## bare Cu2O(111), surface Cu atom (bonded to O, and to O of the adsorbate; 0.6 Å below the adsorbate-free surface's top heavy atom) beside intact adsorbed HCOOH, coverage 0.81 per nm²
r²SCAN ΔSCF on r²SCAN+rVV10 geometries results
remark: its lab check passed, but had no case like this; another termination may be more stable; the surface is metastable, as it has a lower form; partly dissociated, with a bond stretched by over 18%; includes a rearrangement of the slab; less sure for a transition metal in a compound
Cu 2p3/2 BE shift from the substrate signal: 0.21 eV
initial-state Cu 2p3/2 chemical shift referenced to the substrate signal: -0.17 eV
Cu 2p3/2 final-state shift vs. the substrate line: 0.38 eV